pseudomorphic Pd on bare cubic TaN(100) (1 monolayer) was studied in r²SCAN+rVV10 (remark: depends on the slab's thickness, as the crystal is unstable; includes a change of the substrate itself; a soft, vacancy-free slab, unlike the real crystal; the slab's layers can slide, which moves energies by 0.2 eV), where its work function (WF) equals 4.79 eV, its closest film–substrate contact to N, first film layer equals 2.45 Å, its net atomic charge from Bader analysis, per first-layer atom equals -0.42 e, its magnitude of the Hirshfeld spin moment per top-layer atom equals 0.00 Bohr magnetons and its surface-layer d-band centre with respect to the Fermi level equals -2.37 eV. the aqueous conversion of [MoCl3(OH)2(H2O)]⁻ (octahedral, triplet) to [MoOCl3(H2O)]⁻ (square pyramidal, singlet) (mass-balanced with liquid-phase water) was studied in LC-ωPBE-D3(BJ)/SMD//B3LYP-D4 with no outer waters (remark: not checked against measurements), where its ΔG⦵ at 25 °C equals 24.4 kJ/mol. Within binary-encounter-Bethe (BEB) theory on Hartree-Fock orbitals with an ωB97M-V threshold, gaseous HfCl3(NMe2) (name: trichloro(dimethylamido)hafnium) (remark: not checked against measurements; Hartree-Fock's electronic state may differ from DFT's) is found to have a peak total electron-impact ionisation cross-section of 19.8 Å² and an electron ionization (EI) cross-section peak energy of 74 eV. dissociation of adsorbed cyclo[C(O)CH₂CHCHCHCHCH₂CH] into cyclo[C(O)CH₂CHCHCHCHCHCH]* and H* on Cu(111) was studied in harmonic transition-state theory on r²SCAN+rVV10//rev-vdW-DF2 (remark: the same calculation in rev-vdW-DF2 missed its lab check on barriers), where its log10 of the forward rate constant in s⁻¹ at 200 °C equals 4.4, its log10 of the forward rate constant in s⁻¹ at 300 °C equals 6.0, its log10 of the forward rate constant in s⁻¹ at 400 °C equals 7.1 and its log₁₀(k_−1/s⁻¹), reverse step, per site with θ = 1 for each reacting adsorbate, T = 300 °C equals 4.2. Within transition-state theory with Eckart tunneling on ωB97M-V//ωB97X-D3(BJ), the gas-phase oxidative addition Ir(CH2CHCH2)(CO)2 + Si2H6 → Ir(CH2CHCH2)(SiH3)2(CO)2 (remark: this method missed its lab check on rates; may be far slower at low pressure) is found to have a log10 of the ratio of reaction rate to collision rate at 100 °C in the high-pressure limit of -9.4, a log10 of the ratio of reaction rate to collision rate at 200 °C in the high-pressure limit of -8.6, a log10 of the ratio of reaction rate to collision rate at 300 °C in the high-pressure limit of -8.0 and a log10 of the ratio of reaction rate to collision rate at 400 °C in the high-pressure limit of -7.7. the reaction COOH* → CO2* + H* on Ru(0001) precovered with 11.8 O per nm² (1.02 nm² cell) was studied in r²SCAN+rVV10//rev-vdW-DF2 (remark: the same calculation in rev-vdW-DF2 missed its lab check on clean surfaces' barriers; it binds differently on the clean surface), where its TS energy shift, covered minus clean surface, gas-referenced equals 1.31 eV. Within HSE, interstitial Co in monoclinic HfO2 (space group P21/c) (charge 0, spin 1/2, about C1 symmetry, nucleus: Hf with 7 O at 2.04 to 2.25 Å, 4.88 Å from the atom with the most spin) (remark: hardly checked against measurements for such a metal; the orbital term is left out, and may be large; the isotropic part lacks core polarization) is found to have a smallest-magnitude principal value of the ¹⁷⁷Hf hyperfine tensor of -15.3 MHz, a ¹⁷⁷Hf principal hyperfine coupling constant (middle by magnitude) of -16.2 MHz and a ¹⁷⁷Hf HFC principal value Aii (greatest in magnitude) of -17.4 MHz. An O atom (bonded to 1 Ga and 3 Zn; 2.54 Å from the defect) at interstitial H (charge +1; as a hydroxyl; nearest metals Ga at 2.4 Å, Zn at 2.4 Å, Zn at 2.6 Å, Ga at 3.2 Å and Zn at 3.4 Å) in amorphous In-Ga-Zn oxide (In:Ga:Zn = 1:3:6) was studied in r²SCAN (remark: such values missed their lab check; a learned potential made the glass; the sign means little, as η is near 1), where its nuclear quadrupole coupling constant C_Q of ¹⁷O equals 3.52 MHz and its ηQ equals 0.92. Within r²SCAN on r²SCAN+rVV10 geometries, a surface O atom (bonded to 3 Zr, and to C of the adsorbate; 0.3 Å below the adsorbate-free surface's top heavy atom) beside intact adsorbed HCOOH on clean (1̄11) face of ZrO₂ in the monoclinic phase (areal coverage of 0.75 per square nanometer) (remark: at best metastable, as a reacted form is lower) is found to have a ground-state Bader charge of O of -1.30 e and a final-state partial charge on O from Bader analysis, including the charge of the core hole of -0.77 e. Within scalar-relativistic r²SCAN, a pair of neutral He and Cr atoms in vacuum (lowest state found, φ defined by V(r) = (Z_1Z_2e²/4πε_0r)φ(r)) (remark: not checked against measurements) is found to have a screening function Φ(R = 0.05 Å) of 0.699, a screening function Φ(R = 0.07 Å) of 0.621, a screening function Φ(R = 0.1 Å) of 0.526, a screening function Φ(R = 0.125 Å) of 0.464, a screening function Φ(R = 0.15 Å) of 0.414 and a screening function Φ(R = 0.2 Å) of 0.334. Within r²SCAN+rVV10, hexafluoroacetylacetone (enol) adsorbed on α-quartz SiO2(0001) with 9.7 geminal silanols per nm² (coverage 0.70 per nm², intact) (remark: this method missed its lab check) is found to have a ΔE_ads (negative means binding) of -0.64 eV. A N interstitial in cubic indium sesquioxide was studied in HSE (remark: a lower state may be missing; the host's gap may be too narrow; this method missed its lab check), where its E(2+/3+) - E_VBM equals 1.00 eV and its E_CBM - E(2+/3+) equals 1.60 eV.